Relaxed structures from a DFT study of the reaction CH3* + H* → CH4(g) (recombinative desorption) at two neighbouring top atoms (N-CH3 and N-H) on otherwise H-covered InN(000-1)

They can include metastable forms and reference structures, such as a clean host or a free molecule. Learned potentials proposed many of the starting structures, and made any amorphous part.

A slab (CH29In48N51), relaxed in r2SCAN+rVV10 with the first 45 atoms held:
129
Lattice="12.2549 0 0 -6.1275 10.6131 0 0 0 27.5" pbc="T T F"
H 3.659 0.852 6
H 9.687 2.743 6
H -1.092 3.481 6
H -2.468 4.389 6
H 3.56 6.281 6
H 5.036 7.019 6
H 3.659 7.927 6
H -2.567 9.818 6
H -1.092 10.556 6
N 4.085 0 6.337
N -2.042 3.538 6.337
N 4.085 7.075 6.337
H 10.213 0 6.707
H 1.021 1.769 6.707
H 7.149 1.769 6.707
H 4.085 3.538 6.707
H 1.021 5.307 6.707
H 7.149 5.307 6.707
H -2.043 7.075 6.707
H -5.106 8.844 6.707
H 1.021 8.844 6.707
In 4.085 0 8.457
In 10.213 0 8.457
In 1.021 1.769 8.457
In 7.149 1.769 8.457
In -2.042 3.538 8.457
In 4.085 3.538 8.457
In 1.021 5.307 8.457
In 7.149 5.307 8.457
In -2.043 7.075 8.457
In 4.085 7.075 8.457
In -5.106 8.844 8.457
In 1.021 8.844 8.457
N 2.042 0 9.145
N 8.17 0 9.145
N -1.021 1.769 9.145
N 5.106 1.769 9.145
N 2.042 3.538 9.145
N 8.17 3.538 9.145
N -1.021 5.307 9.145
N 5.106 5.307 9.145
N -4.085 7.075 9.145
N 2.042 7.075 9.145
N -1.021 8.844 9.145
N 5.106 8.844 9.145
In 2.05 0 11.307
In 8.17 0 11.291
In -1.025 1.775 11.308
In 5.103 1.761 11.306
In 2.041 3.538 11.289
In 8.178 3.538 11.307
In -1.025 5.3 11.308
In 5.103 5.315 11.306
In -4.084 7.076 11.291
In 2.05 7.076 11.307
In 5.103 8.838 11.307
In -1.025 8.85 11.308
N 4.085 0 12.025
N 10.213 0 12.001
N 1.021 1.768 12
N 7.149 1.77 11.999
N -2.042 3.538 12.027
N 4.086 3.538 11.992
N 1.021 5.308 12
N 7.149 5.306 11.999
N -2.041 7.076 12.001
N 4.085 7.076 12.025
N -5.107 8.845 12.001
N 1.021 8.844 12.001
In 4.096 3.538 14.141
In 4.084 -0.001 14.188
In 10.224 0 14.155
In 1.016 1.758 14.152
In 7.145 1.779 14.152
In -2.042 3.538 14.19
In 1.016 5.317 14.153
In 7.146 5.296 14.151
In -2.031 7.076 14.155
In 4.084 7.077 14.187
In 1.015 8.836 14.154
In -5.112 8.853 14.154
N 2.032 0 14.875
N 8.17 0.001 14.863
N -1.015 1.76 14.875
N 5.11 1.78 14.865
N 2.045 3.538 14.857
N 8.16 3.538 14.876
N -1.015 5.316 14.875
N 5.111 5.296 14.864
N -4.085 7.075 14.863
N 2.032 7.076 14.875
N -1.016 8.836 14.875
N 5.111 8.852 14.875
In 2.122 0.001 17.042
In 8.168 0.003 16.993
In 5.06 1.714 17.029
In -1.056 1.838 17.041
In 2.061 3.538 16.985
In 8.25 3.538 17.044
In -1.057 5.237 17.041
In 5.061 5.362 17.027
In 2.122 7.075 17.042
In 8.168 7.073 16.993
In 5.065 8.77 17.042
In -1.062 8.919 17.042
N 4.087 0.009 17.745
N 10.218 -0.001 17.666
N 1.025 1.771 17.668
N 7.14 1.776 17.667
N -2.041 3.538 17.747
N 4.091 3.539 17.735
N 1.025 5.306 17.667
N 7.14 5.3 17.666
N -2.037 7.077 17.666
N 4.087 7.066 17.744
N -5.109 8.848 17.668
N 1.019 8.841 17.667
H 10.198 0 18.687
H 1.031 1.791 18.689
H 7.147 1.754 18.688
H 1.032 5.286 18.689
H 7.146 5.322 18.688
H -2.057 7.076 18.687
H -5.099 8.83 18.689
H 1.029 8.859 18.689
C 4.084 3.542 19.22
H 3.568 2.664 19.628
H 5.105 3.524 19.627
H 3.601 4.441 19.623
